formula & system & functional & remark & result \\
\hline
amorphous SiO$_2$ (4.1 OH/nm²) & etch step (*O)3Si(OH) + HF(g) → (*O)2SiF(OH) + *OH (HF breaking the Si-O back bond, with a neighbouring group of the surface as the proton's relay), Si site with initial Si–O bond lengths of 1.59, 1.61, 1.64 and 1.65 Å, cell area 1.45 nm² & r2SCAN+rVV10 & one patch of a glass that a learned potential made; one site of one small amorphous model; the surface is metastable, as it has a lower form & length of the new Si-F bond in the product 1.59 Å; length of the new O-H bond in the product (shorter of two) 0.96 Å; length of the new O-H bond in the product (longer of two) 0.97 Å \\
Si(111) capped by a monolayer of F, one on each topmost Si & etch step (*Si)2SiF2 + HF(g) → (*Si)SiF3 + *SiH (HF breaking the Si-Si back bond; once the site has reacted with 1 F2), surface unit cell of 1.15 nm² & r2SCAN+rVV10 & an adsorbed atom starts beneath the surface; other bonds change too & length of the new Si-F bond in the product 1.58 Å; length of the new Si-H bond in the product 1.46 Å \\